First-principles data

When Sc$_{4}$Mg$_{3}$Zr in P4/mmm, No. 123 is calculated with r²SCAN, the orbital-resolved DOS at E$_{F}$ for Sc 3d (eV⁻¹ per Sc atom) is 1.15 and the orbital-resolved DOS at E$_{F}$ for Zr 4d (eV⁻¹ per Zr atom) is 0.95. We ran r²SCAN on rhombohedral BCuPt3 in R-3m and found that its orbital-resolved DOS at E$_{F}$ for Pt 5d (eV⁻¹ per Pt atom) is 0.48, its orbital-resolved DOS at E$_{F}$ for Cu 3d (eV⁻¹ per Cu atom) is 0.31 and its orbital-resolved DOS at E$_{F}$ for B 2p (eV⁻¹ per B atom) is 0.17.